Relaxed structures from a DFT study of an O vacancy holding one H in amorphous In-Sn-Zn oxide (In:Sn:Zn = 1:1:1)

They can include metastable forms and reference structures, such as a clean host or a free molecule. Learned potentials proposed many of the starting structures, and made any amorphous part.

A periodic cell (HIn20O89Sn20Zn20, charge +1), relaxed in HSE06:
150
Lattice="12.3231 0 0 0 12.3231 0 0 0 12.3231" pbc="T T T"
O 5.401 9.821 0.016
O 10.349 10.778 0.009
O 1.12 6.44 0.069
O 0.764 10.559 0.143
Zn 8.596 11.736 0.163
Zn 2.402 11.562 0.382
Zn 10.284 2.145 0.473
In 5.39 5.097 0.617
O 2.081 1.314 0.819
O 7.643 4.872 0.811
O 5.559 3.004 1.019
O 8.543 8.214 1.002
O 10.547 5.722 1.079
O 5.579 7.266 1.091
O 2.455 8.407 1.143
O 11.856 0.333 1.179
In 4.169 1.485 1.197
O 8.844 1.067 1.413
In 7.555 2.786 1.396
O 2.792 4.754 1.352
O 11.704 8.657 1.448
O 3.908 11.712 1.524
Sn 11.63 10.674 1.623
O 11.45 3.024 1.743
O 7.687 10.964 1.753
In 8.791 6.293 1.923
In 5.567 10.614 2.012
Sn 0.645 1.804 2.085
In 2.169 6.602 2.228
Zn 11.375 4.824 2.562
Zn 8.346 9.165 2.708
O 5.03 5.254 2.777
O 10.171 10.85 3.017
Sn 5.526 7.299 3.159
Sn 8.56 12.209 3.17
O 3.988 1.875 3.283
O 0.178 6.4 3.302
O 6.41 9.109 3.263
O 7.586 3.101 3.434
O 1.358 3.204 3.411
In 3.355 3.948 3.364
O 3.63 8.068 3.446
O 0.398 10.172 3.398
O 7.363 6.322 3.481
In 11.507 8.226 3.54
O 9.498 7.775 3.641
H 7.207 0.766 3.687
O 9.753 4.998 3.734
Zn 2.384 9.638 3.778
O 0.577 0.811 3.865
O 5.508 11.689 3.866
O 2.556 5.753 4.122
In 6.286 4.511 4.31
O 9.844 0.829 4.403
In 11.58 11.723 4.533
In 9.32 3.065 4.61
Sn 4.104 0.474 4.713
O 2.865 11.237 4.794
Zn 0.769 5.604 4.97
Zn 6.362 10.38 5.04
Sn 8.913 6.264 5.12
O 8.26 10.837 5.074
Sn 0.803 2.381 5.21
O 4.424 4.018 5.227
O 5.418 6.724 5.156
O 11.226 2.925 5.325
In 3.359 7.004 5.595
O 11.289 8.548 5.606
O 2.274 8.875 5.721
O 7.62 4.814 5.836
O 2.853 1.684 5.914
O 1.135 4.146 6.083
O 8.055 7.862 6.055
O 5.183 9.302 6.129
In 9.486 9.446 6.257
O 10.742 11.281 6.306
In 8.952 0.282 6.37
O 8.689 2.351 6.48
O 10.207 5.592 6.518
O 5.734 2.005 6.633
Zn 0.567 8.337 6.592
Sn 3.417 10.335 6.577
O 4.7 11.914 6.554
O 0.339 1.242 6.816
O 1.53 6.54 6.767
Sn 6.139 7.626 6.831
Sn 4.069 3.124 6.964
Zn 10.902 2.316 7.19
In 7.173 3.506 7.505
O 4.283 7.038 7.608
O 7.454 11.961 7.648
O 2.02 11.445 7.723
Sn 1.952 1.127 7.959
Sn 1.137 4.881 8.012
Sn 5.698 0.537 8.096
O 2.361 3.22 8.076
O 5.225 4.204 8.143
O 10.048 0.874 8.286
O 6.841 6.395 8.303
O 6.943 9.046 8.283
O 9.527 10.11 8.282
Zn 11.039 11.462 8.254
O 11.678 3.641 8.42
O 3.418 9.466 8.439
Sn 10.259 5.247 8.485
O 0.812 8.765 8.466
O 3.891 1.284 8.656
O 9.733 7.256 8.743
Zn 2.485 7.527 8.673
O 12.086 6.073 8.922
O 8.607 3.976 8.964
O 6.737 1.906 9.244
Zn 11.526 7.979 9.218
Zn 5.163 9.35 9.194
Sn 7.876 10.753 9.242
O 2.488 5.666 9.416
Sn 7.936 7.653 9.414
In 4.944 5.84 9.454
Sn 1.82 10.322 9.462
O 5.807 11.221 9.489
O 12.234 10.992 9.687
O 1.182 1.251 9.823
In 8.842 1.688 9.846
Zn 12.218 2.712 10.122
O 5.356 7.849 10.35
O 10.076 5.041 10.558
O 8.402 12.102 10.619
Zn 2.978 1.402 10.672
Zn 5.427 2.67 10.661
O 8.175 9.267 10.67
O 6.142 4.508 10.835
O 2.209 8.7 10.751
O 2.879 11.475 10.763
O 10.841 1.583 11.009
O 3.485 3.235 11.128
Sn 8.15 4.697 11.074
O 7.851 6.673 11.106
O 11.446 8.008 11.183
Zn 4.903 11.414 11.243
O 0.555 4.105 11.265
In 11.796 12.11 11.316
O 4.821 0.974 11.571
Sn 2.379 4.815 11.574
O 3.992 6.008 11.579
O 8.517 2.799 11.69
In 11.597 5.76 11.661
In 4.034 8.134 12.012
Zn 9.821 8.86 11.977
Zn 6.913 8.286 12.173
Sn 0.831 8.463 12.244

A periodic cell (HIn20O89Sn20Zn20, charge +1), relaxed in r2SCAN:
150
Lattice="12.3231 0 0 0 12.3231 0 0 0 12.3231" pbc="T T T"
O 10.419 10.801 0.011
O 1.104 6.417 0.077
O 0.834 10.55 0.115
Zn 8.71 11.769 0.223
Zn 2.538 11.404 0.462
In 5.401 5.158 0.598
Zn 10.511 2 0.693
O 7.633 4.916 0.751
O 2.276 1.196 0.921
O 5.467 3.069 0.855
In 7.499 2.838 1.119
O 10.508 5.646 1.081
O 5.674 7.325 1.056
O 2.507 8.383 1.113
O 8.613 8.358 1.099
O 11.925 0.315 1.201
O 8.861 1.207 1.274
In 4.431 1.302 1.386
O 2.679 4.658 1.37
O 11.749 8.596 1.365
Sn 11.709 10.639 1.616
O 11.683 2.981 1.824
O 7.739 11.018 1.802
O 3.934 11.523 1.76
In 8.774 6.374 1.86
In 5.65 10.44 1.953
Sn 0.785 1.637 2.212
In 2.123 6.564 2.179
Zn 11.327 4.739 2.568
Sn 7.456 0.461 2.817
O 4.98 5.306 2.757
Zn 8.612 9.429 2.901
Sn 5.591 7.317 3.123
O 10.444 10.385 3.154
In 3.353 3.916 3.341
O 0.117 6.316 3.282
O 6.522 9.106 3.291
O 0.719 10.036 3.269
O 4.362 1.927 3.422
H 6.337 2.543 3.431
O 7.114 3.14 3.393
O 3.729 8.069 3.435
O 7.377 6.268 3.462
In 11.548 8.214 3.466
O 1.514 2.936 3.573
O 9.662 4.734 3.685
O 9.585 7.603 3.668
Zn 2.632 9.692 3.669
O 0.507 0.573 3.969
O 5.944 11.859 4.047
O 2.512 5.744 4.072
O 8.83 0.912 4.163
In 6.106 4.702 4.499
In 9.163 2.971 4.704
In 11.852 11.153 4.667
O 3.198 11.244 4.757
Zn 0.738 5.503 4.929
Sn 4.396 0.569 4.962
Sn 8.952 6.16 5.044
O 5.46 6.684 5.149
Zn 6.456 10.234 5.081
O 8.333 10.499 5.208
Sn 0.744 2.162 5.321
O 11.079 2.429 5.306
O 4.253 4.101 5.316
O 11.462 8.887 5.531
In 3.36 6.969 5.551
O 2.308 8.881 5.671
O 7.716 4.63 5.783
O 2.836 1.603 5.985
In 8.831 0.114 6.107
O 0.91 4.037 6.072
O 8.084 7.701 6.075
O 5.197 9.204 6.083
O 10.712 11.458 6.297
O 5.626 1.859 6.417
O 10.327 5.594 6.41
In 9.523 9.284 6.408
O 8.671 2.2 6.612
Zn 0.638 8.275 6.555
Sn 3.464 10.286 6.571
O 1.51 6.474 6.67
O 4.828 11.764 6.689
Sn 6.164 7.588 6.854
O 0.347 1.18 7.044
Sn 4.007 3.056 7.009
Zn 10.814 2.184 7.249
In 7.178 3.421 7.524
O 4.277 6.979 7.561
O 2.092 11.433 7.75
O 7.549 11.982 7.69
O 5.257 4.163 8.048
Sn 1.094 4.855 7.977
Sn 5.745 0.5 8.134
Sn 1.983 1.104 8.145
O 2.296 3.214 8.12
Zn 11.097 11.521 8.222
O 6.847 6.368 8.335
O 7.009 9.06 8.255
O 11.611 3.618 8.408
Sn 10.265 5.265 8.41
O 0.853 8.726 8.426
O 3.466 9.408 8.437
O 9.661 10.079 8.359
O 10.156 0.87 8.515
O 3.961 1.373 8.618
O 9.736 7.305 8.61
Zn 2.512 7.509 8.696
O 8.582 4.104 8.884
O 12.087 6.101 8.86
O 6.712 1.937 9.209
Zn 11.522 8.02 9.172
Zn 5.218 9.358 9.189
Sn 7.973 10.76 9.263
O 2.51 5.659 9.382
In 4.892 5.802 9.405
Sn 7.96 7.659 9.417
Sn 1.86 10.28 9.458
O 5.859 11.205 9.498
O 12.273 10.947 9.658
In 8.854 1.64 9.897
O 1.153 1.217 10.021
Zn 12.103 2.719 10.12
O 5.349 7.813 10.284
O 10.058 5.119 10.496
Zn 5.35 2.682 10.711
O 2.243 8.634 10.707
O 8.223 9.269 10.689
O 8.347 12.092 10.696
O 6.081 4.561 10.762
O 2.922 11.418 10.804
Sn 8.111 4.752 10.94
O 3.431 3.24 11.015
Zn 2.823 1.413 11.082
O 7.888 6.734 11.149
O 11.454 8.003 11.129
O 10.844 1.605 11.15
O 0.515 4.115 11.208
Zn 4.939 11.425 11.199
In 11.908 12.148 11.264
O 8.342 2.858 11.49
O 4.778 0.943 11.641
Sn 2.345 4.792 11.584
O 3.942 6.015 11.633
In 11.563 5.761 11.662
In 4.075 8.127 11.964
Zn 9.889 8.883 12.008
Sn 0.863 8.443 12.202
Zn 7.022 8.358 12.207
O 5.451 9.82 12.26

A periodic cell (HIn20O89Sn20Zn20, charge +1), relaxed in HSE06:
150
Lattice="12.3231 0 0 0 12.3231 0 0 0 12.3231" pbc="T T T"
O 10.428 10.808 0.039
O 1.07 6.404 0.098
O 0.833 10.536 0.143
Zn 8.72 11.79 0.239
Zn 2.538 11.408 0.482
In 5.445 5.17 0.586
O 7.649 4.939 0.702
Zn 10.556 1.946 0.755
O 5.496 3.067 0.791
O 2.301 1.171 0.983
In 7.525 2.869 1.08
O 10.501 5.625 1.102
O 5.681 7.335 1.051
O 2.493 8.33 1.132
O 8.61 8.345 1.077
O 11.956 0.294 1.248
O 8.845 1.243 1.264
In 4.485 1.28 1.404
O 2.539 4.588 1.446
O 11.761 8.596 1.391
Sn 11.723 10.627 1.634
O 3.987 11.492 1.738
O 7.725 11.04 1.804
O 11.721 2.955 1.866
In 8.776 6.379 1.855
In 5.68 10.394 1.861
In 2.075 6.529 2.184
Sn 0.814 1.616 2.26
Zn 11.32 4.721 2.587
O 4.961 5.311 2.726
Sn 7.38 0.491 2.801
Zn 8.608 9.437 2.875
Sn 5.581 7.317 3.107
O 10.445 10.375 3.152
H 6.275 2.587 3.34
O 7.071 3.152 3.328
O 0.113 6.322 3.305
O 6.509 9.11 3.255
O 0.707 10.05 3.289
O 4.357 1.924 3.421
In 3.343 3.913 3.366
O 7.372 6.271 3.435
O 3.747 8.095 3.462
In 11.535 8.212 3.481
O 1.534 2.902 3.623
O 9.653 4.709 3.702
O 9.588 7.574 3.668
Zn 2.633 9.718 3.702
O 0.501 0.57 4.006
O 8.759 0.938 4.143
O 2.529 5.759 4.073
O 5.973 11.914 4.112
In 6.11 4.708 4.464
In 9.175 2.956 4.717
In 11.823 11.163 4.667
O 3.227 11.264 4.78
Sn 4.413 0.586 4.983
Zn 0.763 5.52 4.954
Sn 8.946 6.141 5.041
Zn 6.443 10.238 5.038
O 5.474 6.691 5.119
O 8.329 10.482 5.206
O 11.084 2.416 5.324
O 4.285 4.08 5.297
Sn 0.743 2.165 5.352
In 3.37 7.019 5.52
O 11.453 8.901 5.535
O 7.711 4.605 5.748
O 2.319 8.92 5.69
O 2.862 1.611 5.996
In 8.787 0.099 6.063
O 0.903 4.041 6.09
O 8.093 7.69 6.072
O 5.207 9.224 6.087
O 10.69 11.501 6.285
O 5.634 1.853 6.424
O 10.305 5.588 6.407
In 9.518 9.282 6.394
O 8.68 2.178 6.613
O 1.518 6.491 6.647
Zn 0.649 8.299 6.558
Sn 3.478 10.31 6.592
O 4.826 11.781 6.715
Sn 6.162 7.599 6.822
Sn 4.03 3.055 6.997
O 0.383 1.194 7.066
Zn 10.821 2.176 7.27
In 7.2 3.408 7.512
O 4.288 6.999 7.496
O 7.559 11.996 7.696
O 2.116 11.451 7.782
O 5.287 4.167 8.006
Sn 1.139 4.87 7.973
Sn 5.756 0.51 8.14
O 2.328 3.228 8.101
Sn 2.013 1.119 8.16
Zn 11.066 11.531 8.227
O 6.836 6.411 8.307
O 7.004 9.058 8.261
O 9.631 10.089 8.329
O 11.618 3.625 8.421
Sn 10.298 5.265 8.397
O 0.864 8.741 8.429
O 3.463 9.422 8.445
O 10.194 0.903 8.586
O 3.982 1.389 8.619
O 9.784 7.31 8.583
Zn 2.543 7.53 8.675
O 8.567 4.197 8.843
O 12.117 6.09 8.831
O 6.737 1.937 9.198
Zn 11.572 7.989 9.204
Zn 5.22 9.325 9.198
Sn 7.954 10.75 9.249
O 2.567 5.683 9.33
In 4.879 5.79 9.341
Sn 8.014 7.659 9.349
Sn 1.855 10.284 9.467
O 5.86 11.198 9.484
O 12.276 10.958 9.665
In 8.84 1.596 9.925
O 1.173 1.224 10.017
Zn 12.102 2.702 10.128
O 5.202 7.749 10.255
O 10.046 5.168 10.482
O 8.237 9.248 10.649
O 6.054 4.585 10.734
O 2.209 8.656 10.735
O 8.34 12.056 10.699
Zn 5.331 2.7 10.781
O 2.903 11.412 10.817
Sn 8.091 4.766 10.87
Zn 2.815 1.401 11.114
O 3.396 3.233 11.058
O 7.839 6.737 11.066
O 10.87 1.579 11.203
O 0.51 4.129 11.203
O 11.457 7.994 11.154
Zn 4.914 11.42 11.169
In 11.908 12.125 11.28
O 8.326 2.886 11.435
O 4.765 0.929 11.656
Sn 2.32 4.744 11.696
In 11.543 5.741 11.686
O 3.879 5.977 11.771
In 4.037 8.086 11.969
Zn 9.883 8.904 11.989
Zn 7.025 8.315 12.16
Sn 0.855 8.429 12.226
O 5.439 9.778 12.195

A periodic cell (HIn20O89Sn20Zn20, charge +1), relaxed in r2SCAN:
150
Lattice="12.3231 0 0 0 12.3231 0 0 0 12.3231" pbc="T T T"
O 10.386 10.843 0.048
O 1.055 6.427 0.075
O 0.782 10.551 0.096
Zn 8.648 11.77 0.282
In 5.415 5.244 0.509
Zn 2.536 11.304 0.46
O 7.609 5.05 0.685
Zn 10.533 1.88 0.818
O 2.335 1.087 1.013
O 5.525 3.099 1.092
O 10.482 5.593 1.069
O 5.647 7.378 1.061
O 2.464 8.414 1.107
O 8.576 8.427 1.082
In 7.723 3.042 1.169
O 11.931 0.312 1.266
O 8.768 1.231 1.291
O 2.606 4.684 1.403
O 11.711 8.591 1.363
In 4.553 1.039 1.488
Sn 11.701 10.633 1.637
In 8.808 6.47 1.837
O 11.714 2.942 1.86
In 5.716 10.382 1.873
O 7.712 11.102 1.891
O 3.793 11.165 1.921
H 5.503 3.293 2.042
In 2.133 6.609 2.216
Sn 0.827 1.603 2.284
Zn 11.361 4.728 2.557
O 5.003 5.222 2.692
Sn 7.327 0.628 2.879
Zn 8.6 9.536 3.026
Sn 5.603 7.277 3.136
O 0.752 10.053 3.229
O 10.469 10.359 3.193
O 7.32 2.922 3.283
O 0.132 6.324 3.293
O 6.507 9.094 3.306
O 4.177 1.87 3.398
In 3.289 3.912 3.358
O 7.39 6.201 3.41
O 3.723 8.046 3.407
Zn 2.774 9.871 3.388
In 11.545 8.214 3.47
O 1.456 2.959 3.636
O 9.728 4.714 3.691
O 9.579 7.59 3.658
O 0.555 0.554 4.042
O 8.872 0.815 4.099
O 2.518 5.737 4.103
O 6.013 11.985 4.21
In 6.195 4.5 4.332
In 9.183 2.898 4.623
In 11.902 11.111 4.693
O 3.208 11.263 4.756
Sn 4.373 0.601 5.001
Zn 0.738 5.502 4.956
Sn 8.953 6.108 5.009
O 5.465 6.599 5.107
Zn 6.437 10.244 5.076
O 8.347 10.396 5.18
O 11.082 2.404 5.339
O 4.336 4.029 5.255
Sn 0.738 2.15 5.394
In 3.366 7.031 5.51
O 11.459 8.889 5.535
O 7.708 4.571 5.726
O 2.286 8.89 5.673
In 8.819 0.049 6.03
O 2.841 1.621 6.049
O 8.08 7.642 6.049
O 0.924 4.04 6.112
O 5.182 9.181 6.054
O 10.731 11.492 6.291
O 5.621 1.863 6.445
O 10.333 5.591 6.391
In 9.519 9.209 6.444
Zn 0.64 8.27 6.547
Sn 3.436 10.281 6.547
O 8.679 2.141 6.565
O 1.521 6.48 6.697
O 4.793 11.76 6.719
Sn 6.157 7.543 6.794
Sn 4.01 3.099 6.993
O 0.369 1.217 7.15
Zn 10.764 2.178 7.269
In 7.195 3.375 7.467
O 4.277 6.956 7.515
O 7.564 11.971 7.658
O 2.124 11.472 7.793
Sn 1.094 4.861 8.008
Sn 5.761 0.488 8.111
O 5.266 4.122 8.11
Sn 2.02 1.133 8.245
O 2.334 3.239 8.166
O 7.012 9.069 8.211
Zn 11.108 11.559 8.204
O 6.834 6.376 8.321
O 9.668 10.109 8.347
O 11.589 3.626 8.433
Sn 10.266 5.281 8.38
O 0.832 8.749 8.413
O 3.447 9.391 8.416
O 9.746 7.358 8.51
O 10.192 0.905 8.613
Zn 2.497 7.516 8.639
O 4.02 1.409 8.705
O 8.558 4.13 8.839
O 12.079 6.114 8.873
Zn 5.218 9.361 9.134
O 6.734 1.922 9.194
Zn 11.519 8.041 9.169
Sn 7.98 10.775 9.254
O 2.513 5.686 9.393
In 4.867 5.84 9.378
Sn 7.982 7.683 9.351
Sn 1.854 10.278 9.457
O 5.867 11.206 9.476
O 12.275 10.975 9.649
In 8.85 1.625 9.971
O 1.174 1.241 10.118
Zn 12.06 2.7 10.144
O 5.264 7.826 10.252
Zn 5.188 2.676 10.388
O 9.984 5.246 10.451
O 2.194 8.63 10.704
O 8.234 9.271 10.653
O 8.312 12.08 10.733
O 6.004 4.537 10.771
Sn 8.046 4.785 10.842
O 2.932 11.364 10.834
O 3.419 3.282 11.101
O 7.773 6.757 11.068
O 11.407 8.022 11.119
Zn 4.929 11.49 11.144
O 10.827 1.601 11.236
O 0.49 4.133 11.183
Zn 2.757 1.482 11.302
In 11.886 12.138 11.271
O 8.329 2.932 11.482
Sn 2.303 4.837 11.616
In 11.523 5.761 11.641
O 4.736 0.986 11.7
O 3.891 6.067 11.669
In 4.03 8.185 11.942
Zn 9.864 8.937 12
Sn 0.816 8.443 12.194
Zn 7.008 8.36 12.157
O 5.463 9.852 12.185

A periodic cell (HIn20O89Sn20Zn20, charge +1), relaxed in HSE06:
150
Lattice="12.3231 0 0 0 12.3231 0 0 0 12.3231" pbc="T T T"
O 1.036 6.417 0.089
O 0.777 10.538 0.107
O 10.394 10.839 0.064
Zn 8.656 11.78 0.283
In 5.455 5.257 0.491
Zn 2.529 11.311 0.473
O 7.629 5.045 0.656
Zn 10.557 1.85 0.836
O 2.329 1.081 1.049
In 7.715 3.035 1.138
O 5.532 3.115 1.077
O 10.483 5.597 1.097
O 5.659 7.378 1.053
O 2.456 8.38 1.109
O 8.577 8.405 1.068
O 11.948 0.292 1.298
O 8.768 1.245 1.275
O 11.728 8.593 1.383
In 4.566 1.036 1.508
O 2.511 4.646 1.474
Sn 11.713 10.622 1.643
In 8.808 6.466 1.847
In 5.722 10.348 1.808
O 11.727 2.922 1.887
O 7.687 11.108 1.876
O 3.83 11.166 1.903
H 5.51 3.31 2.023
In 2.123 6.6 2.236
Sn 0.831 1.59 2.315
Zn 11.357 4.72 2.576
O 4.998 5.229 2.672
Sn 7.282 0.64 2.861
Zn 8.587 9.557 3.007
Sn 5.595 7.276 3.119
O 0.743 10.078 3.238
O 10.469 10.352 3.181
O 7.332 2.957 3.252
O 0.145 6.341 3.312
O 6.481 9.099 3.275
O 4.171 1.866 3.406
In 3.289 3.907 3.382
O 7.388 6.214 3.396
O 3.725 8.048 3.404
Zn 2.773 9.881 3.421
In 11.532 8.211 3.474
O 1.471 2.932 3.666
O 9.735 4.708 3.727
O 9.585 7.567 3.673
O 0.542 0.558 4.067
O 8.824 0.83 4.082
O 2.539 5.742 4.114
In 6.212 4.513 4.296
O 6.034 12.034 4.262
In 9.182 2.889 4.615
In 11.869 11.129 4.679
O 3.236 11.271 4.772
Sn 4.38 0.611 5.014
Zn 0.761 5.522 4.977
Sn 8.957 6.1 5.028
Zn 6.421 10.258 5.034
O 5.474 6.628 5.082
O 4.374 4.021 5.24
O 8.339 10.401 5.15
O 11.079 2.397 5.347
Sn 0.731 2.159 5.41
In 3.376 7.056 5.496
O 11.461 8.908 5.526
O 7.693 4.584 5.714
O 2.311 8.914 5.684
In 8.781 0.056 6.004
O 2.862 1.631 6.054
O 0.914 4.045 6.125
O 8.099 7.651 6.059
O 5.198 9.21 6.066
O 10.698 11.51 6.271
O 10.313 5.591 6.417
In 9.521 9.241 6.398
O 5.622 1.862 6.457
O 8.668 2.143 6.546
Zn 0.656 8.301 6.544
Sn 3.451 10.298 6.566
O 1.519 6.495 6.678
O 4.777 11.783 6.74
Sn 6.162 7.561 6.765
Sn 4.032 3.101 6.972
O 0.4 1.229 7.155
Zn 10.771 2.181 7.278
In 7.211 3.381 7.456
O 4.292 6.98 7.466
O 7.558 11.971 7.653
O 2.142 11.486 7.816
Sn 1.133 4.874 8.001
Sn 5.766 0.496 8.115
O 2.364 3.25 8.138
O 5.284 4.12 8.083
Sn 2.046 1.147 8.247
O 7.001 9.065 8.226
Zn 11.068 11.561 8.205
O 6.82 6.409 8.289
O 9.633 10.101 8.311
O 11.6 3.625 8.445
Sn 10.293 5.271 8.395
O 0.834 8.762 8.415
O 3.442 9.405 8.424
O 9.779 7.329 8.545
O 10.18 0.92 8.622
Zn 2.513 7.535 8.633
O 4.036 1.416 8.723
O 8.543 4.196 8.816
O 12.108 6.092 8.865
Zn 5.215 9.332 9.149
O 6.746 1.922 9.185
Zn 11.556 8.004 9.196
Sn 7.958 10.757 9.235
O 2.564 5.704 9.337
In 4.861 5.831 9.318
Sn 8.008 7.673 9.308
Sn 1.846 10.285 9.462
O 5.864 11.203 9.466
O 12.274 10.991 9.645
In 8.84 1.589 9.987
O 1.2 1.249 10.105
Zn 12.078 2.693 10.155
O 5.17 7.771 10.238
Zn 5.167 2.684 10.382
O 9.996 5.217 10.464
O 8.238 9.248 10.623
O 5.992 4.553 10.749
O 2.168 8.647 10.719
O 8.316 12.044 10.717
Sn 8.042 4.78 10.808
O 2.911 11.357 10.841
O 7.754 6.743 11.009
O 3.401 3.281 11.137
O 11.414 8.007 11.143
Zn 4.903 11.486 11.121
O 0.497 4.135 11.207
Zn 2.752 1.477 11.327
O 10.848 1.571 11.25
In 11.882 12.112 11.283
O 8.315 2.932 11.447
O 4.722 0.967 11.731
Sn 2.289 4.797 11.726
In 11.513 5.742 11.671
O 3.841 6.038 11.781
In 4.002 8.149 11.941
Zn 9.86 8.941 11.987
Zn 7.017 8.325 12.128
O 5.441 9.816 12.143
Sn 0.813 8.427 12.21
